Calculated properties

Q: What does transition-state theory on optB88-vdW//r2SCAN+rVV10 give for the reaction Ru(EtCp)2 → C14H17Ru* + H* (by C-H scission; Ru(EtCp)2 = bis(ethylcyclopentadienyl)ruthenium) at a full inhibitor layer of benzotriazole (bound by benzotriazole → C6H5N3*; 1.9 per nm²), less one molecule per cell, on clean Ru(0001) (surface cell area 1.57 nm², p = 10 Pa) (remark: not checked against measurements; with estimated vibrations)?
A: The lg(r$_{net}$ / s⁻¹) per site, competing pathways excluded, T = 150 °C is 4.2, the lg(r$_{net}$ / s⁻¹) per site, competing pathways excluded, T = 250 °C is 4.1 and the lg(r$_{net}$ / s⁻¹) per site, competing pathways excluded, T = 350 °C is 4.1.

Q: What does transition-state theory on rev-vdW-DF2//r2SCAN+rVV10 give for the reaction [C6H5N]H* + HfCp(NMe2)3 → [C6H5N]Hf(C5H5)(NMe2)2* + HNMe2 (HfCp(NMe2)3 = (cyclopentadienyl)tris(dimethylamido)hafnium) at a full inhibitor layer of aniline (bound by aniline + OH* → C6H6N* + H2O; 4.2 per nm²), less one molecule per cell, on amorphous HfO$_{2}$ with 6.7 OH/nm² (surface cell area 1.19 nm², p = 10 Pa) (remark: not checked against measurements; an unconfirmed saddle; one patch of a glass that a learned potential made; the separated products may be too high; with estimated vibrations)?
A: The lg(r$_{net}$ / s⁻¹) per site, competing pathways excluded, T = 150 °C is -21.4, the lg(r$_{net}$ / s⁻¹) per site, competing pathways excluded, T = 250 °C is -18.7 and the lg(r$_{net}$ / s⁻¹) per site, competing pathways excluded, T = 350 °C is -16.9.

Q: What does transition-state theory on optB88-vdW//r2SCAN+rVV10 give for the reaction [C6H6N]* + Hf(NMe2)4 → NMe2* + [C6H6N]Hf(NMe2)3 (Hf(NMe2)4 = tetrakis(dimethylamido)hafnium) at a full inhibitor layer of aniline (bound by aniline → C6H6N* + ½ H2; 4.5 per nm²) on bare TiN(100) surface (surface cell area 1.78 nm², p = 10 Pa) (remark: not checked against measurements; from a constrained structure, not a true saddle; its electronic state is in doubt; the final products' energy is unknown; with estimated vibrations)?
A: The lg(r$_{net}$ / s⁻¹) per site, competing pathways excluded, T = 150 °C is -49.4, the lg(r$_{net}$ / s⁻¹) per site, competing pathways excluded, T = 250 °C is -41.4 and the lg(r$_{net}$ / s⁻¹) per site, competing pathways excluded, T = 350 °C is -35.9.

Task: estimate the transition-state theory on r2SCAN+rVV10 result for the reaction N-H* + Ru(PhEt)(Et-chd) → N-Ru(Et-chd)(PhEt·H)* (Ru(PhEt)(Et-chd) = (1-ethyl-1,4-cyclohexadiene)(ethylbenzene)ruthenium) at a full inhibitor layer of butanal (bound by butanal → C4H8O*; 0.9 per nm²) on amorphous Si$_{3}$N$_{4}$ with 4.3 NH$_{2}$ and 4.3 NH per 100 Å² of surface (surface cell area 1.16 nm², p = 10 Pa) (remark: not checked against measurements; an unconfirmed saddle; its edge-sharing tetrahedra may be unusually reactive; one patch of a glass that a learned potential made; the product can fall back, so it assumes a further step that takes 1 s; the slab has a lower form; with estimated vibrations).
Answer: lg(r$_{net}$ / s⁻¹) per site, competing pathways excluded, T = 150 °C -18.5, lg(r$_{net}$ / s⁻¹) per site, competing pathways excluded, T = 250 °C -18.0 and lg(r$_{net}$ / s⁻¹) per site, competing pathways excluded, T = 350 °C -17.6

Task: estimate the transition-state theory on optB88-vdW//r2SCAN+rVV10 result for the reaction O-H* + Ru(tmm)(CO)3 → O-Ru(CO)3(tmm·H)* (Ru(tmm)(CO)3 = tricarbonyl(trimethylenemethane)ruthenium) at a full inhibitor layer of acetic acid (bound by AcOH + OH* → C2H3O2* + H2O; 3.4 per nm²), less one molecule per cell, on amorphous SiO2 with 4.1 OH per nm² (1.45 nm² cell, gas at 10 Pa) (remark: not checked against measurements; one patch of a glass that a learned potential made; the product can fall back, so it assumes a further step that takes 1 s; the slab has a lower form; with estimated vibrations).
Answer: lg(r$_{net}$ / s⁻¹) per site, competing pathways excluded, T = 150 °C -7.5, lg(r$_{net}$ / s⁻¹) per site, competing pathways excluded, T = 250 °C -8.7 and lg(r$_{net}$ / s⁻¹) per site, competing pathways excluded, T = 350 °C -9.6

Q: What does transition-state theory on r2SCAN+rVV10 give for the reaction AlEt3 → C6H14Al* + H* (by C-H scission; AlEt3 = triethylaluminium) on clean Cu(111) (surface cell area 0.88 nm², p = 10 Pa) (remark: this method missed its lab check on sticking probabilities; assumes that the H is carried off; crowded by its periodic images)?
A: The lg(r$_{net}$ / s⁻¹) per site, competing pathways excluded, T = 150 °C is 3.3, the lg(r$_{net}$ / s⁻¹) per site, competing pathways excluded, T = 250 °C is 4.2, the lg(r$_{net}$ / s⁻¹) per site, competing pathways excluded, T = 350 °C is 3.7 and the lg(r$_{net}$ / s⁻¹) per site, competing pathways excluded, T = 450 °C is 3.2.

Task: estimate the transition-state theory on rev-vdW-DF2//r2SCAN+rVV10 result for the reaction PH2(tBu) → PH(tBu)* + H* (PH2(tBu) = (tert-butyl)phosphine) on amorphous Al$_{2}$O$_{3}$ with 7.2 OH/nm² (surface cell area 1.11 nm², p = 10 Pa) (remark: this method missed its lab check on sticking probabilities; one patch of a glass that a learned potential made; the product can fall back, so it assumes a further step that takes 1 s; the slab has a lower form; with estimated vibrations).
Answer: lg(r$_{net}$ / s⁻¹) per site, competing pathways excluded, T = 150 °C -28.7, lg(r$_{net}$ / s⁻¹) per site, competing pathways excluded, T = 250 °C -25.8, lg(r$_{net}$ / s⁻¹) per site, competing pathways excluded, T = 350 °C -23.8 and lg(r$_{net}$ / s⁻¹) per site, competing pathways excluded, T = 450 °C -22.3

Task: estimate the transition-state theory on optB88-vdW//r2SCAN+rVV10 result for the reaction [C4H10O3P]* + MoCl5 → Cl* + [C4H10O3P]MoCl4* at a full inhibitor layer of butylphosphonic acid (bound by BuPO3H2 → PC4H10O3* + ½ H2; 5.4 per nm²), less one molecule per cell, on bare W(110) (1.48 nm² cell, gas at 10 Pa) (remark: not checked against measurements; from a constrained structure, not a true saddle; the adsorbed precursor is ionized, so this holds only at about one per cell; the product can fall back, so it assumes a further step that takes 1 s; the reference layer relaxed to a lower form; the top may be a constrained point on the way into the layer; with estimated vibrations).
Answer: lg(r$_{net}$ / s⁻¹) per site, competing pathways excluded, T = 250 °C 1.0, lg(r$_{net}$ / s⁻¹) per site, competing pathways excluded, T = 400 °C 0.4 and lg(r$_{net}$ / s⁻¹) per site, competing pathways excluded, T = 550 °C 0.0